Calculated properties

LDA run on NiCo3Si8 [Cmmm], -2.4% biaxial strain in the (001) plane, other dimensions held finished: electronic density of states near the Fermi level (within about 0.4 eV) = 0.259 states/eV per atom, E(ε) − E(0) = 21.38 meV per atom, mean in-plane stress σ_∥ (positive = tensile) = -12.35 GPa
r²SCAN run on Co₃PdNi₂ [No. 10] finished: magnetization M = 1.26 μ_B/atom
r2SCAN+rVV10 run on Hf₄NbS₈Te₂ [No. 156] finished: elastic tensor component C33 = 38.49 GPa, elastic tensor component C44 = 10.62 GPa, ν_VRH = 0.220
SevenNet-0 (machine-learned potential) run on Cd₄ScAlO₇ [No. 194] finished: formation energy from the elements = -1.83 eV atom⁻¹
GGA-PBEsol run on PbRuO₃ [No. 62], at 2 GPa finished: electronic density of states near the Fermi level (within about 0.4 eV) = 0.676 states/eV per atom, spin polarisation near the Fermi level = -12.78 %, maximum spin magnetic moment on a single atom = 0.523 μ_B
r²SCAN run on CaPbSeO₆ [No. 149] finished: average electron effective mass = 0.41 m0
B1WC run on C14H18Br2At2N2 [P-1], -1.5% uniaxial strain along [100] finished: calculated band-gap energy = 3.45 eV
BEEF-vdW run on MgCoIr₂B [No. 123] finished: average volume per atom = 13.2 Å³ per atom
HSE06+D3(BJ) run on ZrTeS2 [Pm], +1% biaxial strain in the (001) plane finished: calculated minimum vertical band gap = 0.822 eV
SCAN run on rock-salt NbC [No. 225] finished: electronic density of states near the Fermi level (within about 0.2 eV) = 0.352 states/eV per atom, average v_F = 8.420 10⁵ m/s
LDA run on Al₄NP₂As [No. 25] finished: calculated minimum vertical band gap = 0.811 eV
GGA-PBEsol run on LaPt₃B [No. 99] finished: compression modulus = 186 GPa
PET-MAD-S 1.6 (machine-learned potential) run on TiSi₄C₄Sn [No. 8] finished: lowest optical phonon frequency at Γ (imaginary shown as negative) = 123.4 cm^-1
TASK run on PbB2ZrO6 [R-3] finished: direction-averaged hole mass m_h (harmonic mean) = 3.130 m0
LDA run on CdGeIn₂O₅ [No. 156], on the lattice of CdGeGa2O5 finished: calculated band-gap energy = 0.35 eV
r²SCAN run on NaSrSb [No. 194], +1% uniaxial strain along [1-100] finished: E(ε) − E(0) = 0.159 meV per atom, σ_uniaxial (tensile > 0) = 0.165 GPa
HSE run on MnFeRhGe [F-43m], -2.4% biaxial strain in the (111) plane, other dimensions held (remark: doubtful: the cells may be in different spin or electronic states, so their differences needn't come from the stated change) finished: magnetization M = 1.54 μ_B/atom
r²SCAN run on chalcopyrite AgGaS₂ [No. 122], +1.6% biaxial strain in the (110) plane, other dimensions held finished: direction-averaged hole mass m_h (harmonic mean) = 0.529 m0, mean in-plane stress σ_∥ (positive = tensile) = 2.307 GPa
r²SCAN run on L10 NiPt, +4.5% shear strain between [001] and [100] finished: average nearest-neighbor distance = 2.580 Å, shortest Ni–neighbor distance in the first coordination shell = 2.580 Å, distance from Ni to its farthest first-shell neighbor = 2.707 Å
r²SCAN run on Mo₃S₄ [No. 148], at 9 GPa finished: lattice parameter a = 8.957 Å, lattice parameter c = 10.60 Å, mass per unit volume = 5.630 g/cm3, average nearest-neighbor distance = 2.370 Å, shortest S–neighbor distance in the first coordination shell = 2.362 Å, distance from S to its farthest first-shell neighbor = 2.453 Å; vs experimental value: Mo3S4 (R-3) at ambient pressure: density = 5.2 g/cm³ (X-ray density from lattice parameters); Mo3S4 (α, R-3) at ambient pressure: a = 9.2, c = 10.88 Å
r²SCAN run on ZrTiC [R3m] finished: formation energy from the elements = -0.75 eV atom⁻¹
r2SCAN+D3(BJ) run on Si₂CO₆ [No. 5], +1.5% biaxial strain in the (001) plane, other dimensions held finished: E(ε) − E(0) = 2.281 meV per atom, mean in-plane stress σ_∥ (positive = tensile) = 2.992 GPa
GGA-PBEsol run on ScPTe [P4/nmm], on the lattice of ScAsTe finished: calculated band-gap energy = 0.00 eV
LDA run on Ta₂ReS₄Se₂ [No. 156] (remark: doubtful: it includes the strain energy of another functional's geometry) finished: formation energy from the elements = -0.87 eV atom⁻¹